Computed values

BaIrO3 (P63mc), (10-10) surface, 14.8 Å film | HSEsol | work function φ 3.49 eV